Computed values

Formula, Space group, Functional, net spin moment [μB/atom]
tetragonal MgFeIr6, "P4/mmm, #123", r2SCAN meta-GGA, 0.0